Compound; Symmetry; Case; Theory; Result
monoclinic As3In5Se3; Cm, monoclinic; -; DFT-HSE06; "theoretical direct gap Eg^dir 1.07 eV; theoretical band-gap energy (incl. SOC) 1.00 eV"
hexagonal CoGaHf; P-62m, hexagonal; -; DFT-r2SCAN; "elastic shear modulus 80 GPa; modulus of elasticity in tension 205 GPa"
Au2Ga2TeS3; C2; -; DFT-r2SCAN; theoretical band gap 1.21 eV
monoclinic Cu16Hg7OsS8Si8Te24; Cm, monoclinic; -; r2SCAN+rVV10; theoretical band gap 0.10 eV
orthorhombic Mn2Nd; Ama2, orthorhombic; -; DFT-r2SCAN; "crystallographic density Dx 6.58 g/cc; energy relative to competing phases 26 meV/atom; total density of states (TDOS) at EF 0.64 per eV per atom"
monoclinic O5PaSb; C2/c, monoclinic; -; DFT-HSE06; theoretical band gap 4.43 eV
beta-Sr2SiO4; P21/c; -; r2SCAN+rVV10; theoretical band gap 5.43 eV
tetragonal V4Zn5; I4/mmm, tetragonal; -; r2SCAN+rVV10; "elastic shear modulus 60 GPa; modulus of elasticity in tension 153 GPa"
tetragonal Ta11V4; P4_2/mnm, tetragonal; -; DFT-r2SCAN; volume 17.1 Å^3/atom
Cu4Ag; I4/m; (121) surface; DFT-r2SCAN; E_vac − EF 4.72 eV
ZrCl3; C2/m; -; r2SCAN+rVV10; net magnetic moment μ 0.00 μ_B/atom
PaB4; P4/mbm; no spin; r2SCAN+rVV10; E_f -0.65 eV/atom